Computed values

HSE06 gives interstitial Sb in cubic Y2O3 (space group Ia-3) (in the lowest form on its migration path) (remark: a rival form or path lies close; not checked against measurements) a V_rel (q = -1, EF = VBM) of 29.0 Å^3 and a defect relaxation volume in charge state -1 at EF = E_CBM of 24.4 Å^3. r2SCAN predicts that the Si–vacancy complex (Si_Al–Vac_As) in AlAs (minimum-energy configuration at every charge state) (remark: not checked against measurements) has a relaxation volume of the defect with charge 0 of -22.4 Å^3, a strain derivative of the formation energy in charge state 0 under tensile biaxial strain in the (001) plane of 111 meV/%, a strain derivative of the defect formation energy for uniaxial stress along [110] (tensile strain positive), charge state 0, minimum over defect orientations of -4 meV/% and a highest slope of formation energy vs. tensile strain among defect orientations, uniaxial stress along [110], charge 0 of 114 meV/%. DD-r2SCAN predicts that the Au–Bi complex (Au_Si–Bi_Si) in Si (minimum-energy configuration at every charge state) has a V_rel (q = -1, EF = VBM) of 18.8 Å^3, a defect relaxation volume in charge state -1 at EF = E_CBM of 21.5 Å^3, a minimum dE_f/dε over defect orientations for biaxial tensile strain in the (001) plane, q = -1, EF at the VBM of -185 meV/%, a largest (most positive) strain derivative of the formation energy among defect orientations, (001) biaxial tension, charge state -1, Fermi level at the valence band maximum of -128 meV/%, a minimum ∂E_form/∂ε over orientations, uniaxial tension along [110] with lateral relaxation, charge state -1, Fermi level at Ev of -115 meV/% and a strain coefficient of the formation energy (tension positive) for uniaxial loading along [110] with free lateral relaxation, most positive over orientations, charge -1, Fermi level at EV of -36 meV/%. r2SCAN gives S on O's site next to a vacancy of Si in alpha-quartz SiO2 (space group P3221) (in its lowest form at each charge) (remark: depends on the cell's size; not checked against measurements) a relaxation volume of the defect with charge 0 of -11.4 Å^3, a strain derivative of the formation energy in charge state 0 under tensile biaxial strain in the (001) plane of -42 meV/%, a strain derivative of the defect formation energy for uniaxial stress along [100] (tensile strain positive), charge state 0, minimum over defect orientations of -74 meV/% and a highest slope of formation energy vs. tensile strain among defect orientations, uniaxial stress along [100], charge 0 of 15 meV/%. r2SCAN gives the Cl–Si complex (Cl_O–Si_Al) in α-Al2O3 (minimum-energy configuration at every charge state) (remark: the pair may not be bound; not checked against measurements) a V_rel (q = +2, EF = VBM) of 10.7 Å^3, a defect relaxation volume in charge state +2 at EF = E_CBM of 26.6 Å^3, a sensitivity of the defect formation energy to biaxial tensile strain in the (001) plane, charge state +2, electron chemical potential at the VBM of -92 meV/%, a minimum ∂E_form/∂ε over orientations, uniaxial tension along [100] with lateral relaxation, charge state +2, Fermi level at Ev of -41 meV/% and a strain coefficient of the formation energy (tension positive) for uniaxial loading along [100] with free lateral relaxation, most positive over orientations, charge +2, Fermi level at EV of -19 meV/%. r2SCAN predicts that the Mg–Sc complex (Mg_Hf–Sc_Hf) in ordered Hf0.5Zr0.5O2 (space group #7) (atomically ordered alloy, global-minimum geometry for each charge state q) (remark: not checked against measurements) has a V_rel (q = -1, EF = VBM) of 3.3 Å^3, a defect relaxation volume in charge state -1 at EF = E_CBM of 1.2 Å^3, a sensitivity of the defect formation energy to biaxial tensile strain in the (001) plane, charge state -1, electron chemical potential at the VBM of 29 meV/% and a strain coefficient of the formation energy for uniaxial stress along [100], tension positive, charge state q = -1, EF = VBM of 77 meV/%. r2SCAN predicts that interstitial Br in rhombohedral LaAlO3 (space group R-3c) (in the lowest form on its migration path) (remark: rough, as the host's stress is far from linear; a rival form or path lies close; not checked against measurements) has a V_rel (q = -1, EF = VBM) of 34.4 Å^3 and a defect relaxation volume in charge state -1 at EF = E_CBM of 35.4 Å^3. r2SCAN predicts that the Al–N complex (Al_Si–N_C) in beta-SiC (minimum-energy configuration at every charge state) (remark: not checked against measurements) has a relaxation volume of the defect with charge 0 of 0.5 Å^3, a strain derivative of the formation energy in charge state 0 under tensile biaxial strain in the (001) plane of -9 meV/%, a strain derivative of the defect formation energy for uniaxial stress along [110] (tensile strain positive), charge state 0, minimum over defect orientations of -6 meV/% and a highest slope of formation energy vs. tensile strain among defect orientations, uniaxial stress along [110], charge 0 of -4 meV/%. HSE06 gives the N–Na complex (N_O–Na_Mg) in MgO (minimum-energy configuration at every charge state) (remark: not checked against measurements) a V_rel (q = -1, EF = VBM) of 8.6 Å^3 and a defect relaxation volume in charge state -1 at EF = E_CBM of -1.7 Å^3. HSE06 predicts that the N–N complex (N_O–N_O) in quartz-type GeO2 (minimum-energy configuration at every charge state) (remark: the pair may not be bound; not checked against measurements) has a V_rel (q = -2, EF = VBM) of 4.9 Å^3, a defect relaxation volume in charge state -2 at EF = E_CBM of -13.1 Å^3, a sensitivity of the defect formation energy to biaxial tensile strain in the (001) plane, charge state -2, electron chemical potential at the VBM of -35 meV/% and a strain coefficient of the formation energy for uniaxial stress along [100], tension positive, charge state q = -2, EF = VBM of -13 meV/%. DD-r2SCAN gives Zn on Ga's site next to a vacancy of As in zinc-blende GaAs (space group F-43m) (in its lowest form at each charge) a relaxation volume of the defect with charge 0 of -10.0 Å^3, a minimum dE_f/dε over defect orientations for biaxial tensile strain in the (001) plane, charge state 0 of 25 meV/%, a (dE_f/dε_∥)_max over orientations, (001) biaxial strain, tension positive, q = 0 of 111 meV/%, a strain derivative of the defect formation energy for uniaxial stress along [110] (tensile strain positive), charge state 0, minimum over defect orientations of 4 meV/% and a highest slope of formation energy vs. tensile strain among defect orientations, uniaxial stress along [110], charge 0 of 105 meV/%. DD-r2SCAN gives a Cr-for-Ga substitution (Cr_Ga) in GaSb (minimum-energy configuration at every charge state) (remark: not checked against measurements) a V_rel (q = -1, EF = VBM) of 3.2 Å^3, a defect relaxation volume in charge state -1 at EF = E_CBM of -20.0 Å^3, a minimum dE_f/dε over defect orientations for biaxial tensile strain in the (001) plane, q = -1, EF at the VBM of -73 meV/%, a largest (most positive) strain derivative of the formation energy among defect orientations, (001) biaxial tension, charge state -1, Fermi level at the valence band maximum of 17 meV/%, a minimum ∂E_form/∂ε over orientations, uniaxial tension along [110] with lateral relaxation, charge state -1, Fermi level at Ev of -35 meV/% and a strain coefficient of the formation energy (tension positive) for uniaxial loading along [110] with free lateral relaxation, most positive over orientations, charge -1, Fermi level at EV of 8 meV/%. PBEsol gives N on O's site next to a vacancy of O in ZrSiO4 (space group I41/amd) (in the lowest form on its migration path) (remark: a rival form or path lies close; not checked against measurements) a V_rel (q = -1, EF = VBM) of -0.6 Å^3 and a defect relaxation volume in charge state -1 at EF = E_CBM of -4.7 Å^3. HSE06 predicts that a Mo-for-Ga substitution (Mo_Ga) in GaP (minimum-energy configuration at every charge state) (remark: not checked against measurements) has a V_rel (q = +1, EF = VBM) of 4.2 Å^3, a defect relaxation volume in charge state +1 at EF = E_CBM of 1.0 Å^3, a sensitivity of the defect formation energy to biaxial tensile strain in the (001) plane, charge state +1, electron chemical potential at the VBM of -27 meV/% and a strain coefficient of the formation energy for uniaxial stress along [110], tension positive, charge state q = +1, EF = VBM of -13 meV/%. r2SCAN predicts that Ni on Hf's site in HfSiO4 (space group I41/amd) (in its lowest form at each charge) (remark: not checked against measurements) has a relaxation volume of the defect with charge 0 of 1.3 Å^3. r2SCAN gives one N atom captured by the Ni monovacancy in Ni3Al (space group #221) (N coordinated by 5 Ni) (remark: run without spin, though r2SCAN would give the crystal moments; rough, from a coarse k-mesh) a defect relaxation volume of 4.0 Å^3. r2SCAN predicts that the Al–vacancy complex (Al_Si–Vac_O) in sinoite (Si2N2O) (minimum-energy configuration at every charge state) (remark: not checked against measurements) has a V_rel (q = -1, EF = VBM) of 2.4 Å^3, a defect relaxation volume in charge state -1 at EF = E_CBM of -8.3 Å^3, a sensitivity of the defect formation energy to biaxial tensile strain in the (001) plane, charge state -1, electron chemical potential at the VBM of 28 meV/% and a strain coefficient of the formation energy for uniaxial stress along [100], tension positive, charge state q = -1, EF = VBM of 59 meV/%. HSE06 predicts that the Sr–vacancy complex (Sr_La–Vac_O) in A-type La2O3 (minimum-energy configuration at every charge state) (remark: not checked against measurements) has a V_rel (q = -1, EF = VBM) of 10.0 Å^3, a defect relaxation volume in charge state -1 at EF = E_CBM of 9.2 Å^3, a sensitivity of the defect formation energy to biaxial tensile strain in the (001) plane, charge state -1, electron chemical potential at the VBM of -101 meV/%, a minimum ∂E_form/∂ε over orientations, uniaxial tension along [100] with lateral relaxation, charge state -1, Fermi level at Ev of -28 meV/% and a strain coefficient of the formation energy (tension positive) for uniaxial loading along [100] with free lateral relaxation, most positive over orientations, charge -1, Fermi level at EV of -12 meV/%. HSE06 gives the Ca–Ge complex (Ca_Zr–Ge_Zr) in monoclinic ZrO2 (minimum-energy configuration at every charge state) (remark: the pair may not be bound; not checked against measurements) a V_rel (q = -4, EF = VBM) of 17.4 Å^3, a defect relaxation volume in charge state -4 at EF = E_CBM of 19.7 Å^3, a sensitivity of the defect formation energy to biaxial tensile strain in the (001) plane, charge state -4, electron chemical potential at the VBM of -447 meV/% and a strain coefficient of the formation energy for uniaxial stress along [100], tension positive, charge state q = -4, EF = VBM of -242 meV/%. HSE06 gives B on C's site next to Sn on C's site in C (space group Fd-3m) (in its lowest form at each charge) (remark: the pair may not be bound) a V_rel (q = -1, EF = VBM) of 18.0 Å^3, a defect relaxation volume in charge state -1 at EF = E_CBM of 17.2 Å^3, a sensitivity of the defect formation energy to biaxial tensile strain in the (001) plane, charge state -1, electron chemical potential at the VBM of -932 meV/%, a minimum ∂E_form/∂ε over orientations, uniaxial tension along [110] with lateral relaxation, charge state -1, Fermi level at Ev of -464 meV/% and a strain coefficient of the formation energy (tension positive) for uniaxial loading along [110] with free lateral relaxation, most positive over orientations, charge -1, Fermi level at EV of -459 meV/%. r2SCAN gives Br interstitial migration in Ta (space group #229) (Br in 8-fold Ta coordination at the rate-determining saddle point for three-dimensional diffusion) (remark: rough, from a coarse k-mesh) a defect relaxation volume of 27.0 Å^3. r2SCAN gives a substitutional Ag impurity (Ag_Ge) in Ge (minimum-energy configuration at every charge state) (remark: the spin is unsure) a relaxation volume of the defect with charge 0 of 6.0 Å^3, a strain derivative of the formation energy in charge state 0 under tensile biaxial strain in the (001) plane of -35 meV/% and a dE_f/dε (uniaxial stress ∥ [110], tensile ε > 0, q = 0) of -17 meV/%. HSE06 predicts that a Sc-for-B substitution (Sc_B) in c-BAs (minimum-energy configuration at every charge state) (remark: not checked against measurements) has a relaxation volume of the defect with charge 0 of 18.4 Å^3, a strain derivative of the formation energy in charge state 0 under tensile biaxial strain in the (001) plane of -254 meV/%, a strain derivative of the defect formation energy for uniaxial stress along [110] (tensile strain positive), charge state 0, minimum over defect orientations of -205 meV/% and a highest slope of formation energy vs. tensile strain among defect orientations, uniaxial stress along [110], charge 0 of -45 meV/%. HSEsol gives Pd on Sn's site in rutile SnO2 (space group P42/mnm) (in its lowest form at each charge) (remark: not checked against measurements) a V_rel (q = -1, EF = VBM) of -0.4 Å^3 and a defect relaxation volume in charge state -1 at EF = E_CBM of -8.9 Å^3. r2SCAN predicts that C interstitial migration in Ru2Al3 (space group #139) (C surrounded by 1 Ru and 3 Al at the rate-determining saddle point for three-dimensional diffusion) (remark: rough, from a coarse k-mesh) has a defect relaxation volume of 10.8 Å^3.